Sb(0001)/corundum-structured In<sub>2</sub>O<sub>3</sub>(0001) interface by r2SCAN+rVV10 => spacing 2.66 Å